Calculated properties

According to PBEsol, the Nb$_{\mathrm{Ge}}$ defect (4-fold site) in Ge$_3$N$_4$ (space group I4$_1$/amd) (site fraction 1/12) (remark: doubtful) has a net spin magnetisation per cell of 0.319 Bohr magnetons and a largest local magnetic moment (spin contribution) of 0.149 Bohr magnetons.
According to r²SCAN+D3(BJ)-ATM, the Sr$_{\mathrm{Ac}}$ defect in AcScO$_3$ (space group Imma) (site fraction 1/8) (remark: doubtful: the moment doesn't fit the electron count, so bands are partly filled on this k-mesh) has a net spin magnetisation per cell of 0.839 Bohr magnetons and a largest local magnetic moment (spin contribution) of 0.063 Bohr magnetons.
At the optB86b-vdW+U level, a neutral H interstitial in V2O5 (space group Cc) (28-atom cell) shows a net spin magnetisation per cell of 1 Bohr magnetons and a largest local magnetic moment (spin contribution) of 0.796 Bohr magnetons.
At the LDA level, the Pb$_{\mathrm{Ag}}$ defect in Cs$_2$AgNbS$_4$ (space group P-1) (site fraction 1/4) shows a net spin magnetisation per cell of 1.005 Bohr magnetons and a largest local magnetic moment (spin contribution) of 0.224 Bohr magnetons.
According to WC, the C$_{\mathrm{O}}$ defect (site 3 of 4) in h-YInO$_3$ (site fraction 1/18) has a net spin magnetisation per cell of 2 Bohr magnetons and a largest local magnetic moment (spin contribution) of 1.262 Bohr magnetons.
According to r2SCAN, the V$_{\mathrm{Ge}}$ (q = 0) defect in Nb$_2$Mn$_3$Ge (space group R-3m) (simulation box of 24 atoms) (remark: doubtful) has a net spin magnetisation per cell of 21.64 Bohr magnetons.
According to HSE06, the V$_{\mathrm{H}}$ (q = 0) defect (site 1 of 2) in HfSeH$_2$ (space group R3m) (simulation box of 32 atoms) (remark: doubtful) has a net spin magnetisation per cell of 0.500 Bohr magnetons and a largest local magnetic moment (spin contribution) of 0.081 Bohr magnetons.
According to r²SCAN+D3(BJ), the Sb$_{\mathrm{Ga}}$ (q = 0) defect (site 5 of 5) in Ga$_5$Al$_2$As$_4$Sb$_3$ (space group P1) (simulation box of 42 atoms) (remark: doubtful) has a net spin magnetisation per cell of 0.181 Bohr magnetons and a largest local magnetic moment (spin contribution) of 0.016 Bohr magnetons.
At the TASK level, Co substituting for Si (6-fold site) in BaSi4O9 (space group P-6c2) (1 in 8) shows a net spin magnetisation per cell of 5 Bohr magnetons and a largest local magnetic moment (spin contribution) of 3.419 Bohr magnetons.
At the MS0 level, Sb substituting for Pb in MgPbBr4 (space group P2/m) (1 in 4) shows a net spin magnetisation per cell of 0.997 Bohr magnetons and a largest local magnetic moment (spin contribution) of 0.273 Bohr magnetons.
At the PBEsol+D3 level, a neutral In vacancy (site 4 of 6) in In6P5Sb (space group P3m1) (36-atom cell) (remark: doubtful: the moment doesn't fit the electron count, so bands are partly filled on this k-mesh) shows a net spin magnetisation per cell of 1.975 Bohr magnetons and a largest local magnetic moment (spin contribution) of 0.535 Bohr magnetons.
According to LDA, P substituting for O (site 2 of 3) in thortveitite-type Sc2Ge2O7 (space group C2/m) (1 in 21) has a net spin magnetisation per cell of 1 Bohr magnetons and a largest local magnetic moment (spin contribution) of 0.286 Bohr magnetons.
According to r2SCAN, the Mn$_{\mathrm{Si}}$ defect in Si$_2$CN$_4$ (space group Aea2) (doped with 25% manganese) has a net spin magnetisation per cell of 3 Bohr magnetons.
At the LDA level, the Sn$_{\mathrm{Li}}$ defect in ilmenite-type LiNbO$_3$ (space group R-3) (site fraction 1/8) shows a net spin magnetisation per cell of 0.999 Bohr magnetons and a largest local magnetic moment (spin contribution) of 0.418 Bohr magnetons.
At the LAK level, the Au$_{\mathrm{Mg}}$ defect (site 2 of 3) in Mg$_3$MoO$_6$ (space group R3) (doped with 16.7% gold) shows a net spin magnetisation per cell of 1 Bohr magnetons and a largest local magnetic moment (spin contribution) of 0.433 Bohr magnetons.
At the HISS level, the V$_{\mathrm{F}}$ (q = 0) defect in InCoF$_6$ (space group R-3) (simulation box of 32 atoms) shows a net spin magnetisation per cell of 15 Bohr magnetons and a largest local magnetic moment (spin contribution) of 3.394 Bohr magnetons.
At the PBEsol level, the Sc$_{\mathrm{Sr}}$ defect in SrWO$_4$ (space group C2/c) (site fraction 1/4) (remark: doubtful: it relaxed to a cell whose proportions differ from the given one's by over 8%) shows a net spin magnetisation per cell of 0.655 Bohr magnetons and a largest local magnetic moment (spin contribution) of 0.124 Bohr magnetons.
According to optB86b-vdW, the Ni$_{\mathrm{Cd}}$ defect in zinc-blende CdS (site fraction 1/16) has a net spin magnetisation per cell of 1.998 Bohr magnetons and a largest local magnetic moment (spin contribution) of 1.216 Bohr magnetons.
According to LDA, the Mn$_{\mathrm{i}}$ (q = 0) defect in MnCr$_2$S$_4$ (space group P-1) (simulation box of 28 atoms) (remark: doubtful: the moment doesn't fit the electron count, so bands are partly filled on this k-mesh) has a net spin magnetisation per cell of 2.174 Bohr magnetons and a largest local magnetic moment (spin contribution) of 3.350 Bohr magnetons.
According to r2SCAN, the Ba$_{\mathrm{Ca}}$ defect in CaCu$_3$O$_4$ (space group Cmmm) (site fraction 1/4) has a net spin magnetisation per cell of 4 Bohr magnetons and a largest local magnetic moment (spin contribution) of 0.575 Bohr magnetons.
At the SCAN+rVV10 level, the Sb$_{\mathrm{Mg}}$ defect in Ba$_2$MgH$_6$ (space group Fm-3m) (site fraction 1/8) shows a net spin magnetisation per cell of 1 Bohr magnetons and a largest local magnetic moment (spin contribution) of 0.113 Bohr magnetons.
According to r2SCAN, the F$_{\mathrm{i}}$ (q = 0) defect in CuSiF$_6$ (space group P-1) (simulation box of 32 atoms) (remark: doubtful) has a net spin magnetisation per cell of 5 Bohr magnetons.
At the rVV10 level, the Cr$_{\mathrm{Bi}}$ defect (next to 3 Bi) in sulphotsumoite (Bi$_3$Te$_2$S) (site fraction 1/18) (remark: doubtful: the moment doesn't fit the electron count, so bands are partly filled on this k-mesh) shows a net spin magnetisation per cell of 3.222 Bohr magnetons and a largest local magnetic moment (spin contribution) of 3.628 Bohr magnetons.
At the WC level, the As$_{\mathrm{S}}$ defect (next to 4 Mg) in Mg$_3$Cd$_3$S$_2$Se$_4$ (space group P3m1) (site fraction 1/8) shows a net spin magnetisation per cell of 1 Bohr magnetons and a largest local magnetic moment (spin contribution) of 0.532 Bohr magnetons.